DFT results

We ran HSEsol on monoclinic AlInS3 (space group Cm, no. 8) and found that its computed energy band gap is 1.82 eV. When tetragonal Ba2SbF (space group P4/mmm, no. 123) is calculated with DFT (PBEsol), the volume per atom is 33.6 Å³/atom. When tetragonal Fe2SrAs2 (space group I4/mmm, no. 139) is calculated with SevenNet-0 (machine-learned potential), the ΔE_f is -0.59 eV/atom. When CoPdFe (space group P-3m1) is calculated with MACE-MPA-0 (machine-learned potential), the ΔE_f is 0.09 eV/atom.